First-principles data

Br6 Cs2 Tl1 V1 (Fm$\bar{3}$m, no. 225)
functional: r²SCAN+U+rVV10
electron density of states mass: 12 m_e
effective density of conduction states at 300 K: 1e+21 per cm³
distance to the next conduction band of its spin: 1.12 eV
hole mass: 1.8 m_e
hole density of states mass: 2.4 m_e
effective density of valence states at 300 K: 9.4e+19 per cm³

Na2WF7 (C2/c)
functional: r²SCAN+U shifted to the HSE06 gap
refractive index at long wavelengths: 1.53
electronic permittivity: 2.35
refractive index at 589 nm: 1.53
birefringence at long wavelengths: 0.022
birefringence at 589 nm: 0.080
onset of direct absorption at 1 per μm: 2.71 eV

Cr2 Hf1 S6 Sc1 (R3, no. 146)
functional: DFT-r2SCAN
formation energy: -1.47 eV per atom

chromium nitride (Cmcm, no. 63)
functional: DFT-r2SCAN
quadrupole coupling size (N): 0.330 MHz
highest NQR line (N): 0.271 MHz